Calculated properties

With r2SCAN+rVV10, we obtain for BuSH adsorbed on bare Mo(110) (coverage 0.89 × 10¹⁴ cm⁻², molecular state) (remark: this method missed its lab check; at best metastable, as a reacted form is lower in r2SCAN+rVV10) an adsorption energy E_ads (negative = exothermic) of -2.05 eV.
Calculations on the reaction Mo(C6H6)2 → Mo(C6H6)* + C6H6 on amorphous SiO2 surface bearing 4.1 OH groups per nm² (surface cell area 1.45 nm²) with rev-vdW-DF2//r2SCAN+rVV10 (remark: r2SCAN+rVV10 missed its lab check on barriers; a lower path may exist; one patch of a glass that a learned potential made; the products lie above the transition state; the slab has a lower form) yield an energy barrier with respect to the adsorbed state of 1.66 eV.
With HISS, we obtain for Si on C's site near the interface of SiO2 on the polar faces of 4H-SiC (6.4 Å into the 4H-SiC from interface 1, the Si face, (0001), of 4H-SiC against SiO2, at a site bonded to 4 Si) (remark: one site in one model; the same calculation in HSE06 missed its lab check) a thermodynamic transition level ε(+1/0) relative to the 4H-SiC valence band maximum of 0.45 eV.
With transition-state theory on r2SCAN+rVV10, we obtain for the reaction MoCl4* + H2 → MoHCl3* + HCl on Si(100)-(2×1), with one H on each dimer atom, carrying the product of Si-H* + MoCl5 → Si-MoCl4* + HCl (1.18 nm² periodic slab, gas held at 10 Pa) (remark: not checked against measurements) a log10 of the desorption rate constant of the gaseous product in s⁻¹ at 250 °C of 12.5 and a log10 of the reactive sticking coefficient at 250 °C of -10.4.
Calculations on the gas-phase dissociative electron attachment e⁻ + GaMe(NiPr2) → GaMe + NiPr2⁻ with B2GP-PLYP-D3(BJ)//ωB97X-D3(BJ) (remark: not checked against measurements) yield a thermochemical threshold at 0 K of 0.86 eV.
Calculations on YPd2Al in P6_3/mmc (crystal structure from r2SCAN) with LAK + Boltzmann transport with a constant relaxation time (remark: the same calculation in r2SCAN missed its lab check on Hall coefficients for a constant mean free path; the mean Hall coefficient's sign depends on the scattering that is assumed) yield a 295 K ordinary Hall coeff. (low field, B along a, − for electrons, + for holes) of 0.354 ×10⁻¹⁰ m³/C, an ordinary weak-field Hall coefficient at 295 K with the field along the c axis (negative for electron-like carriers) of 0.357 ×10⁻¹⁰ m³/C and a direction-averaged initial slope dρ_H/dB of the ordinary Hall resistivity at 295 K (negative if electron-like) of 0.355 ×10⁻¹⁰ m³/C.
Calculations on a C atom (in C9H9O3Ru; bonded to 2 H, C and Ru; C-C 1.44 Å, C-Ru 2.20 Å) of the adsorbed product of the step Ru(dmbd)(CO)3 → C9H9O3Ru* + H* (Ru(dmbd)(CO)3 dissociates at a C-H bond of one of the diene's methyls; dmbd = 2,3-dimethylbutadiene) on uncovered (111) face of platinum (coverage 0.94 × 10¹⁴ cm⁻²) with PBEsol ΔSCF on r2SCAN+rVV10 geometries (remark: not checked against measurements; the program warned about the relaxation's electronic state; the product may have lower forms) yield a core-level C 1s binding-energy shift (relative to C bonded to 2 H, C and Ru in gaseous Ru(dmbd)(CO)3, after adding the adsorbate-free surface's work function) of -0.68 eV.
With harmonic transition-state theory on optB88-vdW//rev-vdW-DF2, we obtain for MoOBr4(a) → MoBr4(a) + O(a) on the Si-terminated (110) face of Mo3Si (remark: the same calculation in rev-vdW-DF2 missed its lab check on barriers) a log10(k1/s⁻¹), forward step, T = 200 °C of 7.8, a log10(k1/s⁻¹), forward step, T = 300 °C of 8.7, a log10(k1/s⁻¹), forward step, T = 400 °C of 9.3, a log10(k_rev/s⁻¹) at 300 °C, per site at unit coverages of 6.5 and a log10 of the reaction probability per gas-surface collision at 300 °C of 0.0.
With r2SCAN-D4/SMD//B3LYP-D4, we obtain for aqueous Si–O scission in a SiF3-OSi(OH)3 cluster used to model SiO2 (H2O as the attacking species, F⁻ as the assisting anion) (microsolvated by 3 extra waters, 1 mol/L etchant, associative route, not the most favorable path found) (remark: this method missed its lab check) a Gibbs energy of activation at 25 °C taken as the largest increase from the reactants or any preceding minimum of 67.8 kJ/mol.
With transition-state theory on PBE0-D3(BJ), we obtain for the gas-phase reaction Ca(dmap)2 + H2O → Ca(OH)(dmap) + Hdmap (dmap: 1-dimethylamino-2-propoxo) (remark: not checked against measurements; the saddle lies below the separated products; the reactants first form a complex; the barrier from the reactants' complex may be much higher) a common logarithm of the pseudo-unimolecular rate constant in s⁻¹ at 200 °C with the co-reactant at 100 Pa of 3.6, a common logarithm of the pseudo-unimolecular rate constant in s⁻¹ at 300 °C with the co-reactant at 100 Pa of 4.5 and a common logarithm of the pseudo-unimolecular rate constant in s⁻¹ at 400 °C with the co-reactant at 100 Pa of 5.2.
With transition-state theory on optB88-vdW//r2SCAN+rVV10, we obtain for (1,3-cyclohexadiene)(p-cymene)ruthenium adsorbed on a full inhibitor layer of acetylacetone (enol) (bound by Hacac + NH2* → C5H7O2* + NH3; 3.4 per nm²), less one molecule per cell, on a-Si3N4 with an areal density of 4.3 per nm² for NH2 and 4.3 per nm² for NH (1.16 nm² periodic slab, gas held at 10 Pa) (remark: not checked against measurements; crowded by its periodic images; one patch of a glass that a learned potential made; the slab has a lower form; with estimated vibrations) a log10 of the equilibrium site occupancy (fraction of sites) by the intact molecule at 250 °C, neglecting reactions of -4.7.
Calculations on the reaction Zn* + 2 HCl(g) + TMEDA(g) → Zn vacancy holding 2 H + ZnCl2(TMEDA)(g) (TMEDA = tetramethylethylenediamine) at a top Zn atom (originally bonded to 3 O) on clean wurtzite ZnO(10-10) surface (1.34 nm² supercell) with rev-vdW-DF2//r2SCAN+rVV10 (remark: not checked against measurements) yield a total reaction energy per atom removed of -2.91 eV.
Calculations on interstitial H in amorphous In-Zn oxide (In:Zn = 2:1) (168-atom sample no. 3) with HISS + transition-state theory with r2SCAN prefactors (remark: a learned potential made the glass; the activation energy is too high, to judge by measurements) yield an Ea(D) of the defect (q = +1, 100–400 °C) of 1.77 eV and a log10 of the frequency factor D0 for diffusion in cm²/s, charge +1, 100–400 °C of -1.9.
Calculations on fluorinated bixbyite In2O3(111), with 3.4 bridging F per nm² with HSE06 ΔSCF on r2SCAN+rVV10 geometries (remark: its lab check passed, but had no case like this) yield an O 1s core-electron binding energy (CEBE) in the slab interior at ~4 Å depth, referred to vacuum and anchored to one measured line of 535.37 eV.
With r2SCAN+rVV10, we obtain for a Si atom (in C3H9Si; bonded to 3 C, and to O of the surface) of the adsorbed product of the step O-H* + SiMe3Cl → O-SiMe3* + HCl on hydroxylated monoclinic HfO2(-111), with 2.3 terminal OH and 2.3 bridging OH per nm² (coverage 0.76 per nm²) (remark: the product may have lower forms) a min. Si-C bond distance of 1.86 Å, a length of the longest silicon–carbon bond of 1.88 Å, a Si–O(surf) bond length of 1.63 Å and a vertical position with respect to the top non-H surface atom prior to adsorption of 1.4 Å.
With r2SCAN+rVV10, we obtain for H adatom on freestanding monolayer 1T-ZrS2 (remark: depends on the cell's size; not checked against measurements) a formation energy of the neutral defect relative to gas-phase H2 of 0.75 eV.
With ωB97M(2)//PBE0-D3(BJ), we obtain for the gas-phase reaction Al(EtCp)Cl2 → Al(CH3)Cl2 + cyclo[C(CH2)CHCHCHCH] (remark: the same calculation in ωB97M-V missed its lab check on main-group barriers; a bond opens before this saddle, over an unknown barrier) an activation enthalpy of an individual reaction step at 298 K of 218.3 kJ/mol.
Calculations on C on O's site in a stack of amorphous Al2O3 between Mo(110) electrodes with 6.2 more O per nm² (interface 1, a-Al2O3 side, 8.9 Å from the electrode's surface plane, site bonded to 3 Al, 8.9×10¹³ /cm²) with hybrid DFT (HSE06) (remark: one site in one model) yield a defect charge state with EF aligned to the electrode Fermi level of -1 e, an electrons donated by the defect to the electrode (Bader) of -0.46, a length of the shortest bond formed by the C atom, with Al of 1.84 Å and a Bader effective charge of the C atom (negative = electrons gained) of -2.28 e.
Calculations on O-vacancy defect near the interface between HfO2 and Si(001) (amorphous HfO2 side, 0.3 Å from Si/HfO2 interface 1 at the upper Si(001) face, site with 1 Hf and 2 Si as bonded neighbors) with hybrid DFT (HSE06) (remark: one site in one model; one charge is only metastable; the defect moves or rebonds away from this site; a nearby site is lower; a lower structure may be missing; this method missed its lab check; includes rebonding) yield a ΔQ (+2/0) of 19.6 amu^½ Å.
With HISS, we obtain for N on O's site in amorphous InGaZnO4 (cooled at 270 K/ps) (at an O site originally bonded to Ga at 1.82 Å, In at 2.13 Å, In at 2.18 Å, Fermi level at the conduction band minimum, against ½N2 and ½O2) (remark: a learned potential made the glass; not checked against measurements, and a related check on crystals missed; one site in one model) an E_form, charge state +1 of 6.08 eV and an E_form, charge state -1 of 3.95 eV.
Calculations on an O atom (neighbours Zn at 1.95 Å (which has 4 O), Zn at 2.04 Å (5 O), In at 2.15 Å (5 O), In at 2.24 Å (4 O); 2.93 Å from the defect) at an O vacancy holding one H (charge -1; as H on metal; the missing O was bonded to 3 In; nearest metals In at 2.1 Å, In at 2.1 Å, In at 2.3 Å, In at 3.5 Å and Zn at 3.5 Å) in In-Zn-O in the amorphous phase (In:Zn at. ratio 1:5) with r2SCAN ΔSCF (remark: not checked against measurements; a learned potential made the glass; it may ionize in a larger cell; metals trap two of the electrons, and in HSE06 such forms are almost never as stable as charge +1; without the cell's charged background, about 0.2 eV higher per unit of positive charge) yield an oxygen 1s core-level binding energy minus its mean value in the film without defects of -0.44 eV.
With DFT (r2SCAN), we obtain for a Ti_Zr center in orthorhombic PbZrO3 (remark: this charge state isn't settled) a minimum Ti–O interatomic distance in charge state +2 of 1.84 Å, a Δr(Ti) from the lattice site, q = +2 of 0.19 Å, a minimum Ti–O interatomic distance in charge state 0 of 1.88 Å, a Δr(Ti) from the lattice site, q = 0 of 0.08 Å, a minimum Ti–O interatomic distance in charge state -1 of 1.96 Å and a Δr(Ti) from the lattice site, q = -1 of 0.04 Å.
Calculations on Br on As's site in zinc-blende AlAs in F-43m (with the pure elements as reservoirs) with r2SCAN with HSE06 band edges (remark: not checked against measurements) yield a defect formation energy E^f for a mid-gap Fermi level of 1.35 eV and a favored charge state for the Fermi level at the gap center of 2 e.
Calculations on a Ga atom (bonded to 5 O; 3.89 Å from the defect) at interstitial H (charge -1; as a hydroxyl; nearest metals Ga at 2.4 Å, Ga at 2.4 Å, Ga at 2.8 Å, Ga at 3.0 Å and Ga at 3.3 Å) in amorphous-phase Ga2O3 with DFT (r2SCAN) (remark: not checked against measurements; a learned potential made the glass; metals trap two of the electrons, and in HSE06 such forms are almost never as stable as charge +1; includes a lasting rearrangement of the glass; without the cell's charged background, about 0.2 eV higher per unit of positive charge; with the core hole its sign may differ) yield a Ga 1s binding energy shift without final-state effects, relative to the Ga average in the defect-free film of 0.39 eV and a change in the atom's initial-state Ga 1s binding energy on introducing the defect of -0.09 eV.